{"formula": "Ti3MoCo4", "sg": "R-3m", "xc": "TM", "remark": "doubtful", "density of states within about 0.2 eV of the Fermi energy [states/eV per atom]": 0.785, "spin polarization near the Fermi level [%]": -30.18, "highest spin magnetic moment among all atomic sites [μ_B]": 1.383}
{"formula": "ReFe2Si3", "sg": "Cmmm", "xc": "GGA-PBEsol", "magnetic moment per atom [μB/atom]": 0.55}